Computed values

We ran Boltzmann equation in r2SCAN on cooperite (PtS) and found that its share of the lattice thermal conductivity that is tunnelling between modes at 300 K by the Boltzmann equation in r2SCAN is 0.09 %, its ratio of the best direction's lattice thermal conductivity to the worst's at 300 K by the Boltzmann equation in r2SCAN is 1.03, its lattice thermal conductivity in its worst direction at 300 K by the Boltzmann equation in r2SCAN is 73.60 W/(m K), its mean width of the phonons, as a share of their frequency, at 300 K by the Boltzmann equation in r2SCAN is 0.21 % and its mean lattice thermal conductivity in r2SCAN at 300 K is 75.0 W/(m K).
We ran r2SCAN meta-GGA on Cu6GeSi (Fm-3m) and found that its logarithmic mean energy of the phonons that couple in r2SCAN is 17.4 meV and its product of λ and the phonons' mean square energy in r2SCAN is 128 meV².
When Ag3CuSi2Te6 (P1) is calculated with HSE06 hybrid DFT, the calculated least direct gap is 1.02 eV.
We ran r2SCAN meta-GGA on MgHfAgB3 (R-3m) and found that its plasma energy in r2SCAN is 4.02 eV, its resistivity at 300 K of a square wire 8 nm wide in r2SCAN is 21.5 μΩ cm, its phonon-limited resistivity at 77 K by Ziman's formula in r2SCAN is 1.76 μΩ cm, its Drude lifetime of the electrons at 300 K is 26.9 fs, its rise of the phonon-limited resistivity with temperature at 300 K in r2SCAN is 0.410 % per K and its ratio of the highest to the lowest resistivity by direction in r2SCAN is 4.73.
We ran HSE06 hybrid DFT on WAl2C2 (P63/mmc) and found that its volume is 12 Å³ per atom.
When ScNbO4 (I41/a) (wavelength: 193) is calculated with HSE06 with independent particles, the absorption coefficient at 193 nm on HSE06's bands is 85.45 per μm, the electronic permittivity by independent particles on HSE06's bands is 4.57 and the Abbe number on HSE06's bands is 25.3.
We ran MPB, on r2SCAN with the gap of HSE06 on Ga4AlAs5 (I-4) and found that its least pitch of two waveguides at 1310 nm is 941 nm.
We ran r2SCAN+rVV10 on DySi3O (P21/m) and found that its formation energy is -1.4 eV per atom.